We ran B2GP-PLYP-D3(BJ)//ωB97X-D3(BJ) on the gas-phase dissociative electron attachment e⁻ + AcOMe → CH3OC(O)CH2 + H⁻ (parent molecule: methyl acetate) (remark: not checked against measurements) and found that its thermochemical threshold at 0 K is 3.60 eV. We ran ωB97M-V//ωB97X-D3(BJ) on e + BH2(C2H3) → BH2 + C2H3⁻ (dissociative attachment, gas phase) (remark: not checked against measurements) and found that its thermochemical threshold at 0 K is 4.37 eV. When the gas-phase dissociative ionization e⁻ + HfCp(OH) → HfCp + OH⁺ + 2 e⁻ is calculated with r²SCAN-D4//ωB97X-D3(BJ) (remark: not checked against measurements), the thermochemical threshold at 0 K is 18.70 eV. We ran B2GP-PLYP-D3(BJ)//ωB97X-D3(BJ) on the gas-phase dissociative ionization e⁻ + OsO2Cl2 → OsO2Cl + Cl⁺ + 2 e⁻ (remark: not checked against measurements) and found that its thermochemical threshold at 0 K is 15.46 eV. We ran r²SCAN-D4//ωB97X-D3(BJ) on the gas-phase ion-pair formation e⁻ + PdMe2 → PdMe⁺ + CH3⁻ + e⁻ (remark: not checked against measurements) and found that its thermochemical threshold at 0 K is 10.38 eV. We ran PBE0-D3(BJ)//ωB97X-D3(BJ) on the gas-phase dissociative ionization e⁻ + SiMe3(StBu) → SiMe3⁺ + StBu + 2 e⁻ (remark: not checked against measurements) and found that its thermochemical threshold at 0 K is 9.96 eV. We ran CCSD(T)//ωB97X-D3(BJ) on the gas-phase dissociative electron attachment e⁻ + BH(NMe3) → BH⁻ + NMe3 (remark: not checked against measurements; a ground state's spin is unsure) and found that its thermochemical threshold at 0 K is 0.95 eV. We ran B2GP-PLYP-D3(BJ)//ωB97X-D3(BJ) on the gas-phase dissociative electron attachment e⁻ + CH3C≡CH → CH2C≡CH⁻ + H (parent molecule: propyne) (remark: not checked against measurements) and found that its thermochemical threshold at 0 K is 2.95 eV. We ran CCSD(T)//ωB97X-D3(BJ) on the GeF⁻ + NH2 channel of dissociative attachment to GeF(NH2) in the gas phase (remark: not checked against measurements) and found that its thermochemical threshold at 0 K is 2.93 eV. When the gas-phase dissociative electron attachment e⁻ + SnMeI2 → SnMeI + I⁻ is calculated with ωB97M-V//ωB97X-D3(BJ) (remark: not checked against measurements), the thermochemical threshold at 0 K is -1.58 eV. When the gas-phase DI process e⁻ + C2F5CN → 2e⁻ + CF2CN⁺ + CF3 (parent molecule: pentafluoropropionitrile) is calculated with ωB97M-V//ωB97X-D3(BJ), the thermochemical threshold at 0 K is 13.18 eV. We ran PBE0-D3(BJ)//ωB97X-D3(BJ) on the gas-phase dissociative electron attachment e⁻ + SnMe3(SiCl3) → SnMe2(SiCl3) + CH3⁻ (remark: not checked against measurements) and found that its thermochemical threshold at 0 K is 2.90 eV. When e + CH2FCH=CH2 → CH2FCHCH + H+ + 2e (dissociative ionization, gas phase) (parent molecule: 3-fluoropropene) is calculated with B2GP-PLYP-D3(BJ)//ωB97X-D3(BJ) (remark: this method's mean absolute error is over its lab check's limit), the thermochemical threshold at 0 K is 18.27 eV. We ran B2GP-PLYP-D3(BJ)//ωB97X-D3(BJ) on the gas-phase ion-pair formation e⁻ + MoCp(NH2) → MoCp⁺ + NH2⁻ + e⁻ (remark: not checked against measurements) and found that its thermochemical threshold at 0 K is 9.41 eV. We ran r²SCAN-D4//ωB97X-D3(BJ) on the O⁻ + MoOClBr⁺ ion-pair channel of gas-phase MoO2ClBr under electron impact (remark: not checked against measurements) and found that its thermochemical threshold at 0 K is 13.74 eV. We ran PBE0-D3(BJ)//ωB97X-D3(BJ) on the Mo(CO)2⁻ + PH3 channel of dissociative attachment to Mo(CO)2(PH3) in the gas phase (remark: not checked against measurements) and found that its thermochemical threshold at 0 K is 0.68 eV. We ran r²SCAN-D4//ωB97X-D3(BJ) on the gas-phase dissociative electron attachment e⁻ + HfCpCl3 → HfCl3⁻ + Cp (remark: not checked against measurements) and found that its thermochemical threshold at 0 K is 3.21 eV. We ran r²SCAN-D4//ωB97X-D3(BJ) on e + CH2FCHF2 → H + CH2FCF2+ + 2e (dissociative ionization, gas phase) (parent molecule: 1,1,2-trifluoroethane) and found that its thermochemical threshold at 0 K is 12.38 eV. When the gas-phase dissociative ionization e⁻ + SiMeF3 → SiMeF2⁺ + F + 2 e⁻ is calculated with r²SCAN-D4//ωB97X-D3(BJ) (remark: not checked against measurements), the thermochemical threshold at 0 K is 14.67 eV. When the gas-phase dissociative ionization e⁻ + SiMe2Cl2 → SiMeCl2 + CH3⁺ + 2 e⁻ is calculated with PBE0-D3(BJ)//ωB97X-D3(BJ) (remark: not checked against measurements), the thermochemical threshold at 0 K is 13.83 eV. We ran CCSD(T)//ωB97X-D3(BJ) on gas-phase formation of the bare La⁺ ion via e⁻ + La(NH2) → La⁺ + NH2 + 2e⁻ (remark: not checked against measurements; an atom's spin-orbit lowering may be too small) and found that its thermochemical threshold at 0 K is 9.75 eV. When the gas-phase ion-pair formation e⁻ + TiCl3(NMe2) → TiCl3⁻ + NMe2⁺ + e⁻ is calculated with PBE0-D3(BJ)//ωB97X-D3(BJ) (remark: not checked against measurements; a ground state's spin is unsure; the ion is taken intact, though it has a lower isomer), the thermochemical threshold at 0 K is 9.64 eV. We ran CCSD(T)//ωB97X-D3(BJ) on the gas-phase dissociative ionization e⁻ + AlMe2(NHMe) → AlMe2⁺ + NHMe + 2 e⁻ (remark: not checked against measurements) and found that its thermochemical threshold at 0 K is 10.58 eV. We ran r²SCAN-D4//ωB97X-D3(BJ) on dissociative electron capture by Sn(SH)3 in the gas phase giving Sn(SH)2 + SH⁻ (remark: not checked against measurements) and found that its thermochemical threshold at 0 K is -0.85 eV.